First-principles data

In4Al3P4As3 in R3m / MACE-MPA-0 (machine-learned potential) / V/N 25.1 A^3/atom
Co7PtNi2 in P3m1 / DFT-PBEsol / V/N 11.0 A^3/atom
K2HgSiTe4 in I-42m, -0.75% strain applied along the [001] axis / DFT-HSE06 / V/N 33.9 A^3/atom
MgZnGa4O8 in Amm2 / DFT-r2SCAN / V/N 9.5 A^3/atom